Calculations on the etch step (*O)Si(OH)3 + H2O(g) + H2O(g) → *OH + H2O(g) + Si(OH)4(g) (H2O breaking the last Si-O back bond, with a second H2O as the proton's relay; once the site has reacted with 1 H2O) on hydroxylated α-quartz SiO<sub>2</sub>(0001) (9.7 geminal silanols/nm²) (lateral cell size: 1.44 nm²) with r²SCAN+rVV10 (remark: this method missed its lab check on barriers; a higher saddle may lie on the way) yield an E<sub>a</sub> (from the adsorbed state) of 2.11 eV, an E(TS) − E(separated reactants) of 0.88 eV and a reverse activation energy relative to the adsorbed products of 1.93 eV.
Calculations on the reaction C2H2(g) → C2H2* (addition to dangling bonds; one C atom bonds to each site) at the two atoms of one dimer (bare Ge and bare Ge) on 2×1-reconstructed clean Ge(001) (2.56 nm² simulation cell) with RPBE//r²SCAN+rVV10 (remark: r2SCAN+rVV10 missed its lab check on barriers) yield an E<sub>a</sub> from the adsorbed state of 0.21 eV, an apparent activation energy (TS relative to the separated reactants) of 0.21 eV and a reverse barrier height E<sub>b</sub>,rev of 1.44 eV.
With RPBE//r²SCAN+rVV10, we obtain for the reaction BH3(g) → BH2* + H* (dissociative adsorption) at the two atoms of one dimer (bare Si and bare Si) on clean Si(001)-2×1, strained by +3.0% in its plane (2.51 nm² cell) (remark: r2SCAN+rVV10 missed its lab check on barriers) an E<sub>a</sub> from the adsorbed state of 0.07 eV, an apparent activation energy (TS relative to the separated reactants) of -1.66 eV and a reverse barrier height E<sub>b</sub>,rev of 0.03 eV.
With rev-vdW-DF2//r²SCAN+rVV10, we obtain for the reaction O-H* + MoF6 → O-MoF5* + HF on amorphous MoO3 with 4.1 OH per nm² (a model of molybdenum's native oxide) (1.46 nm² cell) (remark: r2SCAN+rVV10 missed its lab check on barriers; a higher saddle may lie on the way; an unconfirmed saddle; one patch of a glass that a learned potential made) an activation barrier relative to the adsorbed state of 1.05 eV and an apparent barrier (transition state vs. separated reactants) of 0.88 eV.
Calculations on the etch step HCl(g) → Cl (on 1 Si) + H (on 1 N) (HCl splitting its H-Cl bond, starting over Si and N) on pristine (10-10) facet of β-phase Si<sub>3</sub>N<sub>4</sub> (lateral cell size: 1.32 nm²) with HSE06-D3(BJ)//r²SCAN+rVV10 (remark: not checked against measurements; a barrierless path may exist) yield an E<sub>a</sub> (from the adsorbed state) of 0.14 eV and an E(TS) − E(separated reactants) of -0.55 eV.
Calculations on the reaction Cl* + H* → HCl(g) (recombinative desorption) at the two atoms of one dimer (Si-Cl and Si-H) on Si<sub>0.25</sub>Ge<sub>0.75</sub>(001)-(2×1) with H background coverage around the reaction site, fully strained to Si (−3.0%) (2.36 nm² simulation cell) with r²SCAN+rVV10 (remark: this method missed its lab check on barriers; no saddle was found; one random arrangement of the alloy) yield an activation barrier of 3.03 eV.
With rev-vdW-DF2//r²SCAN+rVV10, we obtain for the etch step (*Ge)2(*GeH)Si(OH) + HBr(g) → (*Ge)2(*GeH)SiBr + H2O(g) (HBr replacing OH) on Si<sub>0.5</sub>Ge<sub>0.5</sub>(100) fully covered by OH–Si–Ge–H dimers, with the adsorbates on alternating sides of the row (Si center, neighbors before reaction O (1.66 Å), Ge (2.39 Å), Ge (2.39 Å) and Ge (2.46 Å), scission of the 1.66 Å bond, 1.22 nm² cell) (remark: r2SCAN+rVV10 missed its lab check on barriers; one random arrangement of the alloy) an E<sub>a</sub> (from the adsorbed state) of 0.54 eV, an E(TS) − E(separated reactants) of 0.10 eV and a reverse activation energy relative to the adsorbed products of 0.84 eV.
With rev-vdW-DF2//r²SCAN+rVV10, we obtain for the reaction C4H12NOSi* + H2 → C4H13NOSi + H* at a full inhibitor layer of bis(dimethylamino)dimethylsilane (bound by SiMe2(NMe2)2 + H* → SiC4H12N* + C2H7N; 2.0 per nm²) on amorphous TiO<sub>2</sub> surface bearing 4.1 OH groups per nm² (1.46 nm² periodic slab model) (remark: r2SCAN+rVV10 missed its lab check on layers' densities and losses; one patch of a glass that a learned potential made) an activation barrier relative to the adsorbed state of 1.73 eV, an apparent barrier (transition state vs. separated reactants) of 1.68 eV, a reaction energy from the separated reactants to the adsorbed products of 1.56 eV, a reaction energy between isolated reactants and isolated products of 2.41 eV and a byproduct desorption energy, E<sub>des</sub> of 0.85 eV.
Calculations on the reaction O-H* + Hf(MeCp)2Me(OMe) → O-Hf(MeCp)2(OMe)* + CH4 (Hf(MeCp)2Me(OMe) = methoxo(methyl)bis(methylcyclopentadienyl)hafnium) on amorphous Al2O3 with 7.2 OH per nm² (2.22 nm² cell) with r²SCAN+rVV10 (remark: this method missed its lab check on barriers; includes a rearrangement of the surface; one patch of a glass that a learned potential made; the slab has a lower form) yield an activation barrier relative to the adsorbed state of 0.68 eV.
With r²SCAN+rVV10, we obtain for the reaction O-H* + Hf(NO3)4 → O-Hf(NO3)3* + HNO3 on hydroxylated monoclinic ZrO2(-111), with 4.5 bridging OH per nm² (1.33 nm² cell) (remark: this method missed its lab check on barriers; a higher saddle may lie on the way; a lower path may exist; includes a rearrangement of the surface; the adsorbed molecule has a nearly broken bond; the saddle may be that of another motion) an activation barrier relative to the adsorbed state of 1.68 eV.
With RPBE//r²SCAN+rVV10, we obtain for the reaction SiH3* → SiH2* + H* (further dissociation; following SiH4 → SiH3* + H*; the grafted Si is bonded to three Rh of the surface) on clean (111) surface of Rh (0.99 nm² simulation cell) (remark: not checked against measurements; a higher saddle may lie on the way; a ligand had already left the adsorbed group, unlike in the equation; its electronic state is in doubt; r2SCAN+rVV10's magnetism here may be an artefact; the starting fragment isn't quite the equation's) an activation barrier of 0.47 eV and a reverse barrier height E<sub>b</sub>,rev of 0.22 eV.
Calculations on the reaction Si-O + HF → Si-F + H-O of one molecule with one Si-O bond in MgSiO<sub>3</sub> (amorphous) (at a representative 1.62 Å Si–O bond, with the attacked Si coordinated by 4 O, and the leaving O by 1 Si and 2 Mg at 98° and 130° to that bond) with rev-vdW-DF2 on r²SCAN+rVV10 geometries (remark: barely checked against measurements; a learned potential made the glass; other bonds change too; probably about 0.2 eV too low, to judge by coupled cluster on molecules; the search is unsure in glasses with a metal; the highest of 2 saddles; includes the molecule's move from another atom, where it may react more easily) yield an E<sub>a</sub> (from the molecule's lowest state next to the bond) of 2.50 eV.
With r²SCAN+rVV10, we obtain for the reaction Si-C + HCl → Si-Cl + H-C of one molecule with one Si-C bond in hydrogenated amorphous SiCN with 39 atomic percent hydrogen (simulated as Si<sub>36</sub>N<sub>22</sub>C<sub>28</sub>H<sub>54</sub>) (at the bond site of the lowest-energy saddle point identified) (remark: barely checked against measurements; the glass is a bond-switching model; probably about 0.2 eV too low, to judge by coupled cluster on molecules; the molecule may have easier ways to react) an E<sub>a</sub> (from the molecule's lowest state next to the bond) of 0.28 eV.
Calculations on the reaction Si-H + NH3 → Si-NH2 + H2 of one molecule with one Si-H bond in hydrogenated amorphous SiCN with 21 atomic percent hydrogen (simulated as Si<sub>46</sub>N<sub>32</sub>C<sub>26</sub>H<sub>28</sub>) (at a representative 1.49 Å Si–H bond, with the attacked Si coordinated by 1 H, 1 N and 2 C, and the leaving H by 1 Si) with rev-vdW-DF2 on r²SCAN+rVV10 geometries (remark: barely checked against measurements; the glass is a bond-switching model; other bonds change too; this glass's gap and easiest reactions may be those of defects; probably about 0.2 eV too low, to judge by coupled cluster on molecules; the highest of 2 saddles; a higher saddle may lie on the way) yield an E<sub>a</sub> (from the molecule's lowest state next to the bond) of 1.35 eV.
With r²SCAN+rVV10, we obtain for the etch step *Nb + *Cl → NbCl(g) (the Nb is an adatom, and takes Cl from the terrace) on Nb(110) with 0.8×10¹⁴ cm⁻² Cl adsorbed on the terrace (in-plane supercell area: 1.23 nm2) (remark: not checked against measurements; the saddle may be that of another motion) an activation barrier of 0.45 eV and a reverse activation barrier relative to an intermediate of 0.25 eV.
Calculations on the reaction CH3O3S* → CH3O2S* + O* at a full inhibitor layer of methanesulfonic acid (bound by MeSO3H → CH3SO3* + ½ H2; 5.7 per nm²) on Ru(0001) (clean surface) (1.57 nm² periodic slab model) with optB88-vdW//r²SCAN+rVV10 (remark: r2SCAN+rVV10 missed its lab check on layers' densities and losses) yield an activation energy of 1.47 eV.